First-principles data

According to GGA-PBEsol, the Mn solute atom at the (111) surface of Cu [Fm-3m] (unreconstructed, with the A step (close-packed, with a square microfacet), on the vicinal (557) surface with terraces 12.4 Å wide, one Mn per 7.6 Å of step, with Mn in place of a step-edge Cu atom) (remark: converged only to about 0.04 eV) has a work function change relative to the clean surface of -0.05 eV. At the GGA-PBEsol level, the Al solute atom at the (110) surface of Mo [Im-3m] (unreconstructed, with the step along [1-11], on the vicinal (5 4 -1) surface with terraces 11.5 Å wide, one Al per 8.1 Å of step, with Al as an adatom on the terrace) (remark: converged only to about 0.04 eV) shows a work function change relative to the clean surface of -0.18 eV. According to GGA-PBEsol, adsorbed atomic O on the (111) surface of Pt [Fm-3m] (unreconstructed, with the B step (close-packed, with a triangular microfacet), on the vicinal (332) surface with terraces 12.8 Å wide, one O per 8.3 Å of step, with O in the terrace's middle, in an fcc hollow, bonded to 3 Pt of the terrace) (remark: converged only to about 0.04 eV) has a work function change relative to the clean surface of 0.04 eV. At the GGA-PBEsol level, atomic N_ads on the (0001) face of Ru [P63/mmc] (unreconstructed, with the B step (close-packed, with a triangular microfacet), on the vicinal (01-19) surface with terraces 10.5 Å wide on average, between A and B steps in turn, one N per 8.1 Å of step, with N in the terrace's middle, in an hcp hollow, bonded to 3 Ru of the terrace) (remark: converged only to about 0.04 eV) shows a work function change relative to the clean surface of 0.04 eV.